Computed values

We ran DFT (r2SCAN) on ZrTiAs2O (C2/m, no. 12) and found that its V/N is 18 A^3/atom.

We ran DFT (PBEsol) on LaAuZn2Ga (I4mm, no. 107) and found that its C33 is 118.5 GPa, its C44 is 40.22 GPa, its Drude ħω_p (rms average over x, y and z) is 5.057 eV, its Drude plasma frequency for light polarized in the basal plane is 5.089 eV, its ħω_p,c is 4.994 eV and its ρ0λ averaged over transport directions is 12.54 10⁻¹⁶ Ω m².